Computed values

crystal & space group & theory & result \\
\hline
Au$_3$Rb$_3$Sb$_2$ & R-3m & r2SCAN meta-GGA & density 6.69 g/cm³; energy above competing phases -36 meV/atom \\
Eu$_2$InLi$_4$Sb & R-3m & r2SCAN meta-GGA & density 5.38 g/cm³; energy above competing phases 49 meV/atom; cohesive energy 2.49 eV/atom; states at Fermi level 0.25 per eV per atom \\
Cu4Be3B3S10 & C2 & GGA-PBE & density 3.57 g/cm³; energy above competing phases 22 meV/atom; cohesive energy 4.26 eV/atom; states at Fermi level 0.48 per eV per atom \\
1T-lithium vanadium disulfide & - & r2SCAN meta-GGA & density 3.21 g/cm³; energy above competing phases -29 meV/atom; cohesive energy 4.41 eV/atom; states at Fermi level 0.11 per eV per atom \\